Q: What does PBEsol (partly with r²SCAN force constants) + T-matrix and Boltzmann transport give for La on Ga's site in wurtzite GaN (P63mc) (charge +1, 1 unpaired electron, no free-carrier scattering, 1e20 defects/cm³, averaged over directions) (remark: the same calculation in r2SCAN missed its lab check on dopants that give free carriers; the defect's scattering is probably a little low; leaves out scattering by the defect's spin or reorientation; rough, as its electronic state depends on the k-points; sensitive to a small gap between the defect's levels)?
A: The lattice thermal conductivity at 300 K (with only the defect's force-constant change) is 78.5 W/(m K).

Q: What does HSE06 (partly with r²SCAN force constants) + T-matrix and Boltzmann transport give for Au_{i} in zincblende GeSi (ordered model, q = +1, without phonon-carrier scattering) (remark: the same calculation in r2SCAN missed its lab check on dopants that give free carriers; may not be converged in the phonon mesh; rough, as it's largely extrapolated to long waves; the real, disordered material conducts heat much less well; rough, as an atom is too loosely held to be harmonic)?
A: The lattice thermal conductivity at 300 K (1e21 defects/cm³) is 8.64 W/(m K).

Task: estimate the PBEsol (partly with r²SCAN force constants) + T-matrix and Boltzmann transport result for Ge_{Te} in zinc telluride (#216) (-2 charge state, 1 × 10²⁰ defects per cm³, excluding phonon scattering by free carriers) (remark: the same calculation in r2SCAN missed its lab check on dopants that give free carriers; the change in the bonds probably reaches beyond the atoms calculated).
Answer: lattice thermal conductivity at 300 K (with only the defect's mass change) 20.0 W/(m K)

Task: estimate the r²SCAN + T-matrix and Boltzmann transport result for W on Ge's site in rutile GeO2 (P42/mnm) (charge +1, 1 unpaired electron, no free-carrier scattering, 1e20 defects/cm³, averaged over directions) (remark: this method missed its lab check on dopants that give free carriers; the defect's scattering is probably a little low; leaves out scattering by the defect's spin or reorientation).
Answer: lattice thermal conductivity at 300 K (free paths limited by boundaries to 20 nm) 13.4 W/(m K), lattice thermal conductivity at 300 K (free paths limited by boundaries to 100 nm) 22.2 W/(m K) and lattice thermal conductivity at 300 K (free paths limited by boundaries to 1000 nm) 32.3 W/(m K)

Q: What does HSE06 (partly with r²SCAN force constants) + T-matrix and Boltzmann transport give for As on In's site in zinc-blende InP (F-43m) (charge +1, 1 unpaired electron, no free-carrier scattering) (remark: the same calculation in r2SCAN missed its lab check on dopants that give free carriers; the defect's scattering is probably a little low; leaves out scattering by the defect's spin or reorientation; from a small supercell, whose images affect the defect strongly)?
A: The lattice thermal conductivity at 300 K (1e17 defects/cm³) is 70.8 W/(m K), the lattice thermal conductivity at 300 K (1e18 defects/cm³) is 64.4 W/(m K), the lattice thermal conductivity at 300 K (1e19 defects/cm³) is 43.5 W/(m K), the lattice thermal conductivity at 300 K (1e20 defects/cm³) is 20.4 W/(m K) and the lattice thermal conductivity at 300 K (1e21 defects/cm³) is 7.76 W/(m K).

Task: estimate the PBEsol (partly with r²SCAN force constants) + T-matrix and Boltzmann transport result for interstitial Ar in C (Fd-3m) (neutral) (remark: the same calculation in r2SCAN missed its lab check; from a small supercell, whose images affect the defect strongly).
Answer: lattice thermal conductivity at 300 K (1e17 defects/cm³) 2300 W/(m K), lattice thermal conductivity at 300 K (1e18 defects/cm³) 2150 W/(m K), lattice thermal conductivity at 300 K (1e19 defects/cm³) 1490 W/(m K) and lattice thermal conductivity at 300 K (1e20 defects/cm³) 598 W/(m K)

Q: What does PBEsol (partly with r²SCAN force constants) + T-matrix and Boltzmann transport give for S_{O} in rutile tin dioxide (charge state 0, 1×10²⁰ defects per cm³) (remark: the same calculation in r2SCAN missed its lab check)?
A: The lattice thermal conductivity at 300 K (perpendicular to c) is 25.8 W/(m K) and the lattice thermal conductivity at 300 K (along c) is 37.5 W/(m K).

Task: estimate the HSE06 (partly with r²SCAN force constants) + T-matrix and Boltzmann transport result for B_{i} in α-germanium (-1 charge state, 1 × 10²⁰ defects per cm³, excluding phonon scattering by free carriers) (remark: the same calculation in r2SCAN missed its lab check on dopants that give free carriers; rough, as its electronic state depends on the k-points).
Answer: lattice thermal conductivity at 300 K (free paths limited by boundaries to 20 nm) 6.15 W/(m K), lattice thermal conductivity at 300 K (free paths limited by boundaries to 100 nm) 10.8 W/(m K) and lattice thermal conductivity at 300 K (free paths limited by boundaries to 1000 nm) 16.6 W/(m K)

Task: estimate the HSE06 (partly with r²SCAN force constants) + T-matrix and Boltzmann transport result for Cl_{i} in cubic boron arsenide (#216) (+1 charge state, 1 × 10²⁰ defects per cm³, excluding phonon scattering by free carriers) (remark: the same calculation in r2SCAN missed its lab check on dopants that give free carriers; from a small supercell, whose images affect the defect strongly; rough, as an atom is too loosely held to be harmonic).
Answer: lattice thermal conductivity at 300 K (with only the defect's force-constant change, as if it had no mass) 148 W/(m K)

Task: estimate the PBEsol (partly with r²SCAN force constants) + T-matrix and Boltzmann transport result for Se_{N} in beta-silicon nitride (N position 2c on the triad axis, defect charge -1, n_defect = 1 × 10²⁰ cm⁻³, carrier–phonon scattering omitted, orientation-averaged) (remark: the same calculation in r2SCAN missed its lab check on dopants that give free carriers; may not be converged in the phonon mesh; this method makes the pure crystal's conductivity far too high).
Answer: lattice thermal conductivity at 300 K (with only the defect's mass change) 91.6 W/(m K)

Task: estimate the PBEsol (partly with r²SCAN force constants) + T-matrix and Boltzmann transport result for N_{Se} in cubic zinc selenide (charge state -1, free-carrier scattering neglected) (remark: the same calculation in r2SCAN missed its lab check on dopants that give free carriers; the defect's scattering is probably a little low).
Answer: lattice thermal conductivity at 300 K (1e17 defects/cm³) 18.1 W/(m K), lattice thermal conductivity at 300 K (1e18 defects/cm³) 18.1 W/(m K), lattice thermal conductivity at 300 K (1e19 defects/cm³) 17.6 W/(m K), lattice thermal conductivity at 300 K (1e20 defects/cm³) 14.9 W/(m K) and lattice thermal conductivity at 300 K (1e21 defects/cm³) 8.17 W/(m K)

Q: What does HSE06 (partly with r²SCAN force constants) + T-matrix and Boltzmann transport give for Fe_{Ga} in monoclinic gallium(III) oxide (Ga octahedral site, q=+1, 2 unpaired spins, no phonon scattering by free carriers, 1E20 cm-3, average over directions) (remark: the same calculation in r2SCAN missed its lab check on dopants that give free carriers; the defect's scattering is probably a little low; leaves out scattering by the defect's spin or reorientation; the change in the bonds probably reaches beyond the atoms calculated)?
A: The lattice thermal conductivity at 300 K (with only the defect's force-constant change) is 15.5 W/(m K).

Q: What does PBEsol (partly with r²SCAN force constants) + T-matrix and Boltzmann transport give for Al_{i} in indium gallium zinc oxide (#160) (ordered host, defect charge +3, defect density 1E20/cm³, carrier scattering of phonons omitted, direction-averaged) (remark: the same calculation in r2SCAN missed its lab check on dopants that give free carriers; the defect's scattering is probably a little low; the real, disordered material conducts heat much less well)?
A: The lattice thermal conductivity at 300 K (with only the defect's force-constant change, as if it had no mass) is 14.1 W/(m K).

Task: estimate the HSE06 (partly with r²SCAN force constants) + T-matrix and Boltzmann transport result for Re_{Mg} in rocksalt magnesium oxide (q = +2, 3 unpaired spins, without phonon-carrier scattering) (remark: the same calculation in r2SCAN missed its lab check on dopants that give free carriers; the defect's scattering is probably a little low; leaves out scattering by the defect's spin or reorientation).
Answer: lattice thermal conductivity at 300 K (1e17 defects/cm³) 54.8 W/(m K), lattice thermal conductivity at 300 K (1e18 defects/cm³) 54.4 W/(m K), lattice thermal conductivity at 300 K (1e19 defects/cm³) 51.2 W/(m K), lattice thermal conductivity at 300 K (1e20 defects/cm³) 36.2 W/(m K) and lattice thermal conductivity at 300 K (1e21 defects/cm³) 13.4 W/(m K)

Task: estimate the HSE06 (partly with r²SCAN force constants) + T-matrix and Boltzmann transport result for Pd_{C} in 4H-silicon carbide (#186) (polytype 4H, site C_h, defect charge q = 0, defect conc. 1E20/cm3, directional avg.) (remark: the same calculation in r2SCAN missed its lab check; from a small supercell, whose images affect the defect strongly).
Answer: lattice thermal conductivity at 300 K (free paths limited by boundaries to 20 nm) 23.9 W/(m K), lattice thermal conductivity at 300 K (free paths limited by boundaries to 100 nm) 47.0 W/(m K) and lattice thermal conductivity at 300 K (free paths limited by boundaries to 1000 nm) 71.5 W/(m K)

Q: What does HSE06 (partly with r²SCAN force constants) + T-matrix and Boltzmann transport give for P on O's site in monoclinic HfO2 (P21/c) (threefold O site, charge -1, P relaxed off the site, no free-carrier scattering, 1e20 defects/cm³, averaged over directions) (remark: the same calculation in r2SCAN missed its lab check on dopants that give free carriers; the defect's scattering is probably a little low; the host's anharmonic force constants fit less well than usual)?
A: The lattice thermal conductivity at 300 K (with only the defect's force-constant change) is 10.1 W/(m K).

Q: What does r²SCAN + T-matrix and Boltzmann transport give for Fe on Al's site in AlSb (F-43m) (neutral, 5 unpaired electrons, 1e20 defects/cm³) (remark: this method missed its lab check; leaves out scattering by the defect's spin or reorientation)?
A: The lattice thermal conductivity at 300 K (free paths limited by boundaries to 20 nm) is 5.19 W/(m K), the lattice thermal conductivity at 300 K (free paths limited by boundaries to 100 nm) is 12.1 W/(m K) and the lattice thermal conductivity at 300 K (free paths limited by boundaries to 1000 nm) is 24.2 W/(m K).

Q: What does r²SCAN + T-matrix and Boltzmann transport give for Rh_{Si} in diamond cubic silicon (charge state q = 0, spin S = 1/2) (remark: this method missed its lab check; leaves out scattering by the defect's spin or reorientation; rough, as its electronic state depends on the k-points)?
A: The lattice thermal conductivity at 300 K (1e17 defects/cm³) is 162 W/(m K), the lattice thermal conductivity at 300 K (1e18 defects/cm³) is 148 W/(m K), the lattice thermal conductivity at 300 K (1e19 defects/cm³) is 108 W/(m K) and the lattice thermal conductivity at 300 K (1e20 defects/cm³) is 48.5 W/(m K).

Q: What does HSE06 (partly with r²SCAN force constants) + T-matrix and Boltzmann transport give for Cr_{Zn} in wurtzite zinc oxide (#186) (1 × 10^20 defects per cm^3, each with charge +1 and 3 unpaired electrons, no scattering by free carriers, mean over crystal directions) (remark: the same calculation in r2SCAN missed its lab check on dopants that give free carriers; the defect's scattering is probably a little low; leaves out scattering by the defect's spin or reorientation)?
A: The lattice thermal conductivity at 300 K (with only the defect's force-constant change) is 37.8 W/(m K).

Task: estimate the PBEsol (partly with r²SCAN force constants) + T-matrix and Boltzmann transport result for Fe_{i} in alpha-aluminum oxide (neutral charge state, spin moment 2 μB, orientationally averaged) (remark: the same calculation in r2SCAN missed its lab check; leaves out scattering by the defect's spin or reorientation; may not be converged in the phonon mesh).
Answer: lattice thermal conductivity at 300 K (1e17 defects/cm³) 36.4 W/(m K), lattice thermal conductivity at 300 K (1e18 defects/cm³) 36.2 W/(m K), lattice thermal conductivity at 300 K (1e19 defects/cm³) 34.0 W/(m K), lattice thermal conductivity at 300 K (1e20 defects/cm³) 24.3 W/(m K) and lattice thermal conductivity at 300 K (1e21 defects/cm³) 10.4 W/(m K)

Task: estimate the HSE06 (partly with r²SCAN force constants) + T-matrix and Boltzmann transport result for Bi on In's site in bixbyite In2O3 (Ia-3) (C2-symmetric In site, charge +2, no free-carrier scattering, 1e20 defects/cm³) (remark: the same calculation in r2SCAN missed its lab check on dopants that give free carriers).
Answer: lattice thermal conductivity at 300 K (with only the defect's mass change) 11.8 W/(m K)

Q: What does PBEsol (partly with r²SCAN force constants) + T-matrix and Boltzmann transport give for La_{B} in c-boron nitride (charge state +2, free-carrier scattering neglected) (remark: the same calculation in r2SCAN missed its lab check on dopants that give free carriers; the defect's scattering is probably a little low; rough, as it's largely extrapolated to long waves; from a small supercell, whose images affect the defect strongly)?
A: The lattice thermal conductivity at 300 K (1e21 defects/cm³) is 60.4 W/(m K).

Task: estimate the r²SCAN + T-matrix and Boltzmann transport result for Zr_{In} in wurtzite indium nitride (#186) (defect charge +1, conc. 1E20 cm-3, w/o free-carrier scattering, directional avg.) (remark: this method missed its lab check on dopants that give free carriers).
Answer: lattice thermal conductivity at 300 K (with only the defect's mass change) 105 W/(m K)